Simulation summary

| compound | space group | system | functional | remark | result | experiment |
|---|---|---|---|---|---|---|
| YbZnS₂ | R3̄m | - | MACE-MPA-0 (machine-learned potential) | - | C11 92.68 GPa; C12 77.31 GPa; C13 53.81 GPa; C33 116.5 GPa; C44 14.99 GPa | - |
| alumina | R3̄ | - | r2SCAN+D3(BJ) | - | Hill shear modulus 144.3 GPa; E_VRH 353.6 GPa; C11 499.5 GPa; C12 136.5 GPa; C13 79.24 GPa | Al2O3 (phase not stated): shear modulus 159 GPa (ceramic, 99.9% alumina, commercial grade, sonic method), Young's modulus 370 GPa (ceramic) |
| Ba₂BiNbO₆ | P4/mmm | P = 4 GPa | PBE | - | cell volume per atom 16 Å^3/atom | - |
| Pt₃Se₄S₂ | R3 | biaxially strained by -1% in the (0001) plane | PBE | doubtful | N(E) within ~0.2 eV of EF 0.161 states/eV per atom | - |
| hexagonal lanthanum chloride | - | - | PBE | - | εs 10 | static permittivity 8.45 (hexagonal, single crystal, in the basal plane, 293 K, IR reststrahlen reflection fit) |
| BaSrHf₂O₆ | Pmm2 | - | r2SCAN | - | cell volume per atom 14 Å^3/atom | - |
| barium titanium sulfide | P4mm | - | SCAN | - | formation energy from the elements -1.9 eV atom⁻¹ | - |
| GeSi₇C₈ | Pm | - | r2SCAN | - | D_calc 3.605 g/cc; average distance from each atom to its closest neighbor 1.887 Å; cell length a 5.362 Å; unit-cell parameter b 3.096 Å; lattice parameter c 10.14 Å; β (conventional cell) 90.01 degrees | - |